FeMoNi₂ in Pmmm, #47 by revTPSS -> calculated E_gap 0.00 eV
AsB in Fm3̄m, #225 by DFT-HSE06 -> calculated E_gap 0.00 eV [experiment: AsB (zincblende, F-43m): band gap 1.82 eV]